Computed values

We ran r²SCAN ΔSCF on r²SCAN+rVV10 geometries on a surface Al atom (bonded to 8 Al, and to C of the adsorbate; 0.3 Å above the adsorbate-free surface's top heavy atom) beside intact adsorbed hexafluorobutadiene on bare Al(111) (coverage 0.91 per nm²) (remark: its lab check passed, but had no case like this; at best metastable, as a reacted form is lower) and found that its Al 2p3/2 BE (vs. EF, one-point calibration to experiment) is 72.54 eV, its ΔEB(Al 2p3/2) relative to the substrate line is -0.11 eV, its initial-state Al 2p3/2 chemical shift referenced to the substrate signal is -0.18 eV and its Al 2p3/2 final-state shift vs. the substrate line is 0.07 eV. When a surface Al atom (bonded to 4 O; 2.4 Å below the adsorbate-free surface's top heavy atom) beside intact adsorbed BCl3 on clean amorphous Al2O3 (θ = 0.90 nm⁻²) is calculated with r²SCAN ΔSCF on r²SCAN+rVV10 geometries (remark: its lab check passed, but had no case like this; one small patch, and a learned potential made the glass; its calibration, in a metal, may not carry over; at best metastable, as a reacted form is lower; a bond of the surface opens), the EB(Al 2p3/2) (adsorbate-free surface E_vac = 0, calibrated to one experimental line) is 80.22 eV.